Simulation summary

Formula & Symmetry & System & Theory & Result \\
\hline
MnCoF4 & Cmm2 & +1.6% uniaxial strain along [010] & MACE-MPA-0 (machine-learned potential) & strain-induced change in total energy 1.324 meV/atom; axial stress under uniaxial loading (tensile positive) 1.977 GPa \\
zinc germanium dinitride & P21/c & +2% uniaxial strain along [100], other dimensions held & GGA-PBE & CBM effective mass 0.16 m0 \\
ScInSe3 & - & free-standing 2D crystal & GGA-PBE & lowest zone-centre optic mode frequency (negative when imaginary) 23.66 cm-1 \\
NbZr2Al3N6 & P3m1 & - & rVV10 & near-Fermi-level density of states (DOS, window half-width ≈ 0.4 eV) 0.195 states/eV per atom \\
Ti4Co7Ge6 & Im-3m & +1% uniaxial strain along [111] & PET-MAD-S 1.6 (machine-learned potential) & volume 12.9 Å^3/atom \\
InScO3 & C2/m & +2% biaxial strain in the (010) plane & GGA-PBE & half-trace of the in-plane stress tensor (compression negative) 5.258 GPa \\
TiAgAl2 & R3m & - & PET-OMat-S (machine-learned potential) & VRH shear modulus G 36.34 GPa; modulus of elasticity (Hill average) 96.37 GPa; elastic tensor component C11 140.9 GPa; elastic tensor component C12 88.95 GPa; elastic tensor component C13 40.37 GPa; elastic tensor component C33 209.3 GPa \\
ordered InP0.5As0.5 & R3m & - & HSEsol & computed minimum direct band gap 0.487 eV \\